Crystal	System	Functional	Remark	F 1s BE (vs. E_vac of the adsorbate-free surface, one-point calibration to experiment) [eV]
amorphous HfO2 with 6.7 F per nm²	surface F atom (bonded to Hf; accepting an H bond from F; 1.5 Å below the adsorbate-free surface's top heavy atom) beside intact adsorbed HF, coverage 0.84 per nm²	HSE06 ΔSCF on r²SCAN+rVV10 geometries	its lab check passed, but had no case like this; one small patch, and a learned potential made the glass; the surface is metastable, as it has a lower form; at best metastable, as a reacted form is lower; a bond of the surface opens	691.80
AlN(0001), with three F for every four top Al atoms	surface F atom (bonded to Al, and to Ti of the adsorbate; 0.2 Å below the adsorbate-free surface's top heavy atom; one of 2 alike) beside intact adsorbed TiCl4, coverage 1.00 per nm²	PBEsol ΔSCF on r²SCAN+rVV10 geometries	its lab check passed, but had no case like this; the slab has an unscreened polarization field; the slab's own field lowers the top's lines by roughly 0.55 eV against the substrate's; a bond of the surface opens	692.13